Crystal; Space group; Theory; Theoretical minimum vertical gap between the valence and conduction bands [eV]
monoclinic GdAuS2; C2/m; DFT (r2SCAN); 2.09
cubic Tl2TiF6; Fm-3m; r2SCAN+rVV10; 4.11